First-principles data

We ran r2SCAN on ZrRh5Al4 in P4/mmm and found that its electronic DOS in a window of about ±0.2 eV centered on the Fermi energy is 0.293 states/eV per atom.
We ran r2SCAN on Mg2Y3In(110) in P4/mmm (8.0 Å slab) and found that its electronic DOS in a window of about ±0.2 eV centered on the Fermi energy is 1.029 states/eV per atom.
When MoCu(101) in P4/mmm (8.7 Å slab) is calculated with r²SCAN+SOC, the electronic DOS in a window of about ±0.2 eV centered on the Fermi energy is 0.731 states/eV per atom.
When a (001) film of Ti3Zn2O (about 8 Å thick (on the ordered crystal's own axes), with Zr for the outermost Ti) is calculated with HSE06, the electronic DOS in a window of about ±0.2 eV centered on the Fermi energy is 0.406 states/eV per atom.
We ran MS-B86bl on a thin (10-10)-oriented layer of ScInTe2 (slab thickness of about 11 Å, indexed in the ordered cell, In atoms nearest the surface replaced with Tl) and found that its electronic DOS in a window of about ±0.2 eV centered on the Fermi energy is 0.298 states/eV per atom.
We ran BEEF-vdW on the (110) surface of MnFe2PdNi2 in P4/mmm (5.5 Å film) and found that its electronic DOS in a window of about ±0.2 eV centered on the Fermi energy is 0.776 states/eV per atom, its degree of spin polarisation around EF is -58.14 % and its largest on-site spin moment is 3.907 Bohr magnetons.
When YGa3 in Pm-3m is calculated with PBEsol, the electronic DOS in a window of about ±0.2 eV centered on the Fermi energy is 0.403 states/eV per atom and the Fermi velocity averaged over the Fermi surface is 7.597 10⁵ m/s.
When the (010) surface of Mn2Fe5 in P-1 (10.6 Å film) is calculated with HSE06, the electronic DOS in a window of about ±0.2 eV centered on the Fermi energy is 0.289 states/eV per atom, the degree of spin polarisation around EF is -31.52 % and the largest on-site spin moment is 4.125 Bohr magnetons.
We ran HSE06 on MgSc2Hf(10-10) in R-3m (5.5 Å slab) and found that its electronic DOS in a window of about ±0.2 eV centered on the Fermi energy is 0.913 states/eV per atom.
When TaRuRhGe(100) in I-4m2 (4.0 Å slab) is calculated with BEEF-vdW, the electronic DOS in a window of about ±0.2 eV centered on the Fermi energy is 0.611 states/eV per atom.
When CaRuGa2(11-20) in R-3m (8.4 Å slab) is calculated with PBEsol, the electronic DOS in a window of about ±0.2 eV centered on the Fermi energy is 0.625 states/eV per atom.
We ran r2SCAN on Sr2LaF8(001) in Immm (18.2 Å slab) and found that its electronic DOS in a window of about ±0.2 eV centered on the Fermi energy is 0.662 states/eV per atom.